Simulation summary

P<sub>4</sub>Ru<sub>3</sub>Y (space group P2<sub>1</sub>/m, No. 11); r²SCAN+rVV10; heat of formation -0.91 eV atom⁻¹
B<sub>2</sub>FeO<sub>6</sub>Ru (space group R-3, No. 148); r²SCAN+U; heat of formation -2.00 eV atom⁻¹
CaAuGaO4 (space group R3m); DFT (r2SCAN); heat of formation -1.52 eV atom⁻¹
Hg2MnF6 (space group P21/c); r²SCAN+U+rVV10; heat of formation -2.06 eV atom⁻¹
O<sub>6</sub>PdTi<sub>2</sub> (space group Cmmm, No. 65); r²SCANh; heat of formation -2.36 eV atom⁻¹
B<sub>2</sub>GaMo<sub>2</sub> (space group Cmmm, No. 65); DFT (r2SCAN); heat of formation -0.31 eV atom⁻¹
Li3BiO4 (space group P2/c), no spin; DFT (r2SCAN); heat of formation -1.67 eV atom⁻¹
Lu2ZnO4 (space group Pnma); DFT (r2SCAN); heat of formation -3.18 eV atom⁻¹